Computed values

calcium iridium silver carbide Ca₂IrAgC in P4/mmm
functional: r2SCAN
E_f: -0.37 eV/atom

barium zirconium tin oxide Ba₃Zr₂SnO₉ in P-3m1
functional: PBEsol
E_f: -3.04 eV/atom

Cd2HgZn2S5 in R3m
functional: optB86b-vdW
remark: doubtful: it includes the strain energy of another functional's geometry
E_f: -0.65 eV/atom

indium aluminum telluride InAlTe₂ in I4/mcm
functional: LDA
remark: doubtful: it includes the strain energy of another functional's geometry
E_f: -0.34 eV/atom